## In3Ga2AsSb4 (Imm2), (100) surface, 8.9 Å film
HSE06 results
remark: doubtful: it includes the strain energy of another functional's geometry
E_surf: 0.5 J/m²

## Rb₃BAs₂ (C2/c, monoclinic), (1 1 0) facet, 19.5 Å thick
HISS results
remark: doubtful: it includes the strain energy of another functional's geometry
E_surf: 0.2 J/m²

## PtSbAs (P2₁3, cubic), (0 0 1) facet, 15.6 Å thick
rMS-RPBEl results
remark: doubtful: it includes the strain energy of another functional's geometry
E_surf: 0.9 J/m²

## InAl₂As₃ (Cc, monoclinic), (0 1 0) facet, 18.5 Å thick
PBEsol results
E_surf: 0.7 J/m²